Simulation summary

With HSE, we obtain for a Ga vacancy near the interface of SiO2 on the polar faces of GaN (1.2-Å depth in GaN relative to interface 2, (000-1) (N-polar) GaN face adjoining SiO2, bonded to 4 N atoms) (remark: one site in one model; this method missed its lab check) an isotropic N-14 hyperfine coupling of the atom with the most spin (charge state 0) of 24.3 MHz.
With HSE, we obtain for missing O atom with N added, near the boundary of amorphous HfO2 on amorphous In3GaZn2O8 (0.5 Å deep in a-In3GaZn2O8, measured from interface 2) (remark: one site in one model; this method missed its lab check) an isotropic N-14 hyperfine coupling of the atom with the most spin (charge state +4) of 47.8 MHz.